Computed values

Compound & Symmetry & System & Theory & E$_{vac}$ − E$_{VBM}$ [eV] \\
\hline
monoclinic Cr1 Cs1 O7 P2 & P2$_1$/c, no. 14 & (0 0 1)-oriented surface, O-terminated, with O and Cs beneath, from the bulk band edges & HSE & 7.85 \\
CoGa2F9 & C2/m & (001) surface, ending in half a plane of F over Ga, from the bulk band edges & r2SCAN+U & 10.94 \\
tetragonal Ag1 F1 Se1 Sr1 & P4/nmm, no. 129 & (0 0 1)-oriented surface, terminated by a half-occupied layer of Ag, with Se beneath, from the bulk band edges & HSE & 5.70 \\
Ba2YInSe5 & Cmc21 & (010) surface, ending in Se over InSe, from the bulk band edges & HSE & 6.30 \\
NaCl-type calcium telluride & - & (2 1 0)-oriented surface, terminated by a half-occupied layer of CaTe, with CaTe beneath, from the bulk band edges & r2SCAN+rVV10 & 4.83 \\
calcite-type ScBO3 & R-3c & (10-17) surface, ending in half a plane of ScO2 over BO, from the bulk band edges & r²SCAN & 7.41 \\
orthorhombic strontium scandate & Pnma, no. 62 & (1 0 1)-oriented surface, terminated by a half-occupied layer of O, with Sc beneath, from the bulk band edges & r²SCAN & 6.21 \\
monoclinic Cl2 Nb1 S2 & C2/m, no. 12 & (1 1 0)-oriented surface, Cl-terminated, with S beneath, from the bulk band edges & HSE & 6.66 \\
tetragonal Cu2 Fe1 Se4 Si1 & I$\bar{4}$2m, no. 121 & (1 1 0)-oriented surface, FeSiSe$_2$-terminated, with Se beneath, from the bulk band edges & r²SCAN & 5.33 \\
triclinic F11 O1 V4 & P1, no. 1 & (0 1 0)-oriented surface, terminated by 2 F, with V$_2$OF beneath, from the bulk band edges & HSE & 8.64 \\
cubic sodium hydride & Fm$\bar{3}$m, no. 225 & (1 0 0)-oriented surface, NaH-terminated, with NaH beneath, from the bulk band edges & HSE & 5.00 \\
tetragonal Ag1 La1 O4 Ti1 & P4/nmm, no. 129 & (0 0 1)-oriented surface, Ag-terminated, with O beneath, from the bulk band edges & r²SCAN & 5.69 \\